r2SCAN meta-GGA predicts that a Zn atom (bonded to 4 O; to 5 O without the defect; 4.00 Å from the defect) at interstitial H (charge -1; as H on metal; nearest metals Zn at 1.6 Å, Zn at 1.7 Å, Zn at 3.2 Å, Zn at 3.2 Å and Zn at 3.2 Å) in amorphous Ga-Zn oxide (Ga:Zn = 1:5) (remark: such values missed their lab check; a learned potential made the glass; usually not the lowest form at this charge; the sign means little, as η is near 1) has a nuclear quadrupole coupling constant C_Q of ⁶⁷Zn of -41.3 MHz and an EFG asymmetry parameter η of 0.95.

r2SCAN meta-GGA gives a Zn atom (bonded to 4 O at 1.93 to 2.03 Å) (the lower in coupling of 2 such) in a-InGaZnO4 (pristine structure from quench run 8) (remark: such values missed their lab check; a learned potential made the glass) a nuclear quadrupole coupling constant C_Q of ⁶⁷Zn of -14.0 MHz and an EFG asymmetry parameter η of 0.76.

r2SCAN meta-GGA gives a Zn atom (bonded to 4 O; to 5 O without the defect; 2.52 Å from the defect) at interstitial H (charge +1; as a hydroxyl; nearest metals In at 2.5 Å, Zn at 2.5 Å, Zn at 2.5 Å, Ga at 2.7 Å and Ga at 3.0 Å) in a-InGaZnO (In:Ga:Zn = 3:1:2) (remark: such values missed their lab check; a learned potential made the glass) a nuclear quadrupole coupling constant C_Q of ⁶⁷Zn of 15.2 MHz and an EFG asymmetry parameter η of 0.32.

r2SCAN meta-GGA predicts that a Zn atom (bonded to 4 O; 3.39 Å from the defect) at an O vacancy (charge +2; the missing O was bonded to 2 In and 1 Zn; nearest metals In at 2.3 Å, Zn at 2.3 Å, In at 2.7 Å, Zn at 2.8 Å and Zn at 2.9 Å) in amorphous In-Zn-O with In:Zn = 1:3 (remark: such values missed their lab check; a learned potential made the glass) has a nuclear quadrupole coupling constant C_Q of ⁶⁷Zn of 45.9 MHz and an EFG asymmetry parameter η of 0.42.

r2SCAN meta-GGA predicts that a Zn atom (neighbours O at 1.88, 1.91 and 2.00 Å; H at 1.80 Å; nearest metal In at 3.05 Å; 1.8 Å from the defect) at an O vacancy holding two H (charge +2; as one H on metal and a hydroxyl; the missing O was bonded to 1 In, 1 Ga and 2 Zn; nearest metals In at 2.0 Å, Zn at 2.2 Å, Zn at 2.4 Å, Ga at 2.6 Å and Zn at 3.5 Å) in a-InGaZnO (In:Ga:Zn = 1:1:2) (remark: such values missed their lab check; a learned potential made the glass; includes a lasting rearrangement of the glass) has a nuclear quadrupole coupling constant C_Q of ⁶⁷Zn of -27.9 MHz and an EFG asymmetry parameter η of 0.29.

LAK on r2SCAN geometries gives a Zn atom (bonded to 4 O at 1.94 to 2.00 Å) in a-InGaZnO (In:Ga:Zn = 4:2:3) (pristine structure from quench run 5) (remark: such values missed their lab check; a learned potential made the glass) a nuclear quadrupole coupling constant C_Q of ⁶⁷Zn of -15.5 MHz.

r2SCAN meta-GGA gives a Zn atom (bonded to 3 O; to 4 O without the defect; 3.43 Å from the defect) at an O vacancy holding one H (charge -1; as H on metal; the missing O was bonded to 4 Zn; nearest metals Zn at 1.8 Å, Zn at 1.9 Å, Zn at 2.2 Å, Zn at 2.8 Å and Zn at 3.4 Å) in amorphous In-Zn-O with In:Zn = 1:5 (remark: such values missed their lab check; a learned potential made the glass; it may ionize in a larger cell; metals trap two of the electrons, and in HSE06 such forms are almost never as stable as charge +1; the sign means little, as η is near 1) a nuclear quadrupole coupling constant C_Q of ⁶⁷Zn of 16.5 MHz and an EFG asymmetry parameter η of 0.90.